compound & space group & system & functional & remark & surface energy σ [J/m^2] \\
\hline
trigonal NaAgCdSe2 (sodium silver cadmium selenide) & P3m1 & (11-20)-oriented surface, film thickness 6.5 Å & rMS-RPBEl & doubtful: it includes the strain energy of another functional's geometry & 0.23 \\